DFT results

With r²SCAN+rVV10, we obtain for Si substituting for Ga (Si_Ga) in YPt4GaAl2 (R-3m) (1 in 4) an average DOS within approximately ±0.4 eV of the Fermi level of 0.227 states/eV per atom.
Calculations on a neutral Ge vacancy defect (Vac_Ge) (next to 3 Pd) in La2PdCuGe2 (P-6m2) (24-atom cell) with r2SCAN (remark: doubtful: the cell's symmetry or starting geometry may have kept it from a lower structure) yield an average DOS within approximately ±0.4 eV of the Fermi level of 0.457 states/eV per atom.